DFT results

- Si vacancy near the SiO<sub>2</sub>/Si<sub>0.75</sub>Ge<sub>0.25</sub>(110) interface (Si<sub>0.75</sub>Ge<sub>0.25</sub> strained to Si), 8.5 Å into the Si0.75Ge0.25 from interface 2, at a site bonded to 1 Ge + 3 Si: TASK (remark: one site in one model; a nearby site is lower; a lower state of another sort isn't counted; the same calculation in HSE06 missed its lab check) effective correlation energy U_eff at charge state 0 0.90 eV, effective correlation energy U_eff at charge state -1 0.35 eV
- bare Ni(111) surface, ordered monolayer of the alcohol C4H10O (R-OH → RO* + ½ H2, R = butyl), 4.81 molecules per nm², 1 per cell: rev-vdW-DF2 (remark: this kind of calculation missed its lab check; such tilts were far too large) inclination of the molecular tails to the surface normal 42 degrees
- dissociation of adsorbed CH<sub>3</sub>CCH into adsorbed CH<sub>3</sub>CC and H on W(110): harmonic transition-state theory on rev-vdW-DF2 (remark: this method missed its lab check on barriers) log10 k<sub>f</sub>(200 °C) in s⁻¹ 2.9, log10 k<sub>f</sub>(300 °C) in s⁻¹ 4.8, log10 k<sub>f</sub>(400 °C) in s⁻¹ 6.1, lg(k<sub>rev</sub>/s⁻¹) at 300 °C, site-normalised, unit coverages 3.7, log10 of the probability of reaction per surface impingement from the gas at 300 °C 0.0
- a-In-Ga-O (cation ratio In:Ga = 3:1), In atom (bonded to 6 O at 2.10 to 2.25 Å), defect-free, quenched sample 5: r²SCAN (remark: such values missed their lab check, which had only other elements; a learned potential made the glass) QCC C_Q for In-115 113 MHz, EFG asymmetry parameter η 0.52
- gaseous Si(GeH3)(NMe2)3⁺, doublet, cation of: tris(dimethylamino)(germyl)silane: ωB97X-D3(BJ) Si–Ge separation 2.524 Å, silicon–nitrogen distance (centre to ligand) 1.686 Å, smallest germanium–silicon–nitrogen angle 101 degrees, max. bond angle Ge-Si-N 102 degrees, N-Si-N bond angle 116 degrees
- cubic Y<sub>2</sub>O<sub>3</sub> [Ia-3, cubic], Ge-for-Y substitution, on the Y site with 6 O neighbours at a mean 2.28 Å, net spin 0 μB at charge +1 and 1 μB at charge 0: HISS (remark: one charge is never the lowest (negative U); this method missed its lab check) transition level ε(+/0) measured from the VBM 5.00 eV, transition level ε(+/0) measured down from the CBM 1.42 eV
- bare amorphous Al<sub>2</sub>O<sub>3</sub> substrate, C atom (bonded to 3 H and N; one of 2 alike) of intact adsorbed HNMe2, coverage 0.90 per nm²: r2SCAN ΔSCF on r2SCAN+rVV10 geometries (remark: one small patch, and a learned potential made the glass) E<sub>B</sub>(C 1s) (adsorbate-free surface E<sub>vac</sub> = 0, calibrated to one experimental line) 292.30 eV
- Cu [Fm-3m], cleavage through a sheet of Al on Cu sites in the (111) plane, 18.09 Al per nm² or 1 per primitive cell of the plane, neutral cell, cut between atomic planes 2.06 Å apart: RPBE on rescaled r2SCAN geometries (remark: the same calculation in r2SCAN missed its lab check) E<sub>seg</sub> per Al atom (bulk → relaxed cleavage surface, negative values weaken cohesion) -0.11 eV, relative change in relaxed work of separation with respect to the pure crystal -13.8 %
- MoN [Pnma, orthorhombic], solute Re atoms, rich limits set by the pure elements or spontaneous vacancies, ignoring other compounds: optB86b-vdW on r2SCAN geometries (remark: the same calculation in r2SCAN missed its lab check; the perfect host can distort, which makes this less sure; this route is in doubt) activation energy for Mo-vacancy-mediated diffusion at equilibrium under Mo-rich conditions, referenced to the most stable site 3.82 eV, Q (V_Mo mechanism, equilibrium, N-rich, from the most stable site) 2.75 eV
- a-In-Ga-O (cation ratio In:Ga = 1:5), O atom (bonded to 3 Ga; 3.17 Å from the defect) at an O vacancy (charge 0; the missing O was bonded to 1 In and 2 Ga; nearest metals Ga at 1.3 Å, Ga at 1.4 Å, In at 2.6 Å, Ga at 3.3 Å and In at 3.7 Å): r²SCAN (remark: not checked against measurements; a learned potential made the glass; with the core hole its sign may differ) O 1s BE shift (initial state only) vs. mean O BE of the defect-free film 0.07 eV, initial-state oxygen 1s core-electron binding energy minus that of the same atom without the defect 0.06 eV
- free-standing wurtzite (P6_3mc) ZnO(0001) slab with 10 cation layers, 2×2 cell, with 2 × (F⁻ added on the positive face and H⁺ added on the negative face) per 36 Å² cell: r2SCAN+rVV10 (remark: the same calculation in HSE06 missed its lab check; sensitive to the arrangement of H; the k-mesh can miss a band edge) ionization energy (IE) from the bulk VBM at the face with positive polarization charge 7.14 eV, ionisation potential from the bulk valence band maximum at the negatively polarised face 4.66 eV
- Si (Fd-3m) with O on 1.56% of the Si sites (7.7×10²⁰ cm⁻³), periodic array of neutral dopants, at the undoped r2SCAN lattice, site symmetry mm2: r²SCAN average relative lattice constant change expected on relaxing the supercell -0.270 %, doping-induced linear strain coefficient β (ε = βN) -3.48 Å^3
- a-SiO<sub>2</sub> surface at a coverage of 4.1 F nm⁻², etch step (*O)3SiF + HCl(g) → (*O)2SiClF + *OH (HCl breaking the Si-O back bond), at the Si that starts bonded to F at 1.56, O at 1.61, O at 1.62 and O at 1.64 Å, whose 1.64 Å bond breaks, 1.45 nm² cell: r2SCAN+rVV10 (remark: one patch of a glass that a learned potential made; one site of one small amorphous model; the surface is metastable, as it has a lower form) Si-Cl distance at the transition state (a bond that the reaction forms) 2.44 Å, O-H distance at the transition state (a bond that the reaction forms) 1.07 Å, chlorine–hydrogen separation in the transition state for the bond that breaks 1.72 Å, silicon–oxygen separation in the transition state for the bond that breaks 1.82 Å
- WC [P-6m2, hexagonal], bound Ar–vacancy pair, with the vacancy on the C site,, Ar next to 6 W and 8 C: r²SCAN (remark: rough, from a coarse k-mesh) V<sub>rel</sub> 8.9 Å^3
- reaction Ir(CH2CHCH2)3(g) → Ir(s) + 2 CH2CCH2(g) + 3/2 C2H2(g) + 2 H2(g): RPBE//rev-vdW-DF2 (remark: this method missed its lab check, putting depositions too far uphill) electronic energy of reaction 4.74 eV, free energy of reaction, ΔG<sub>r</sub>, at 200 °C and a partial pressure of 1 bar for each gas 0.73 eV, free energy of reaction, ΔG<sub>r</sub>, at 300 °C and a partial pressure of 1 bar for each gas 0.03 eV, free energy of reaction, ΔG<sub>r</sub>, at 400 °C and a partial pressure of 1 bar for each gas -0.66 eV
- clean (10-10)-oriented GaN surface, C atom (in C5HF6O2; bonded to 3 F and C; C-F 1.31 to 1.47 Å, C-C 1.50 Å) of reacted hexafluoroacetylacetone (enol) (split into C5HF6O2 (on Ga and N) and H (on N)), coverage 1.01 per nm²: r2SCAN on r2SCAN+rVV10 geometries (remark: other products may be lower; less sure, as electrons probably drifted into a level that the hole pulls down) final-state Bader charge of C, including the core-hole charge 0.80 e, extra electrons in the adsorbate's Bader volumes with the core hole relative to the ground state (overestimate of charge transfer) 0.24